Computed values

Formula; Theory; Remark; Result
film of PtSn on HfO₂; r2SCAN with HSE06 band edges; "a learned potential made the glass; doubtful"; hole Schottky barrier 3.44 eV
Sc₀.₇Y₀.₃O₀.₉₁N₀.₃₉/4H-SiC heterojunction; r2SCAN with hybrid band edges; a learned potential made the glass; hole barrier height 0.716 eV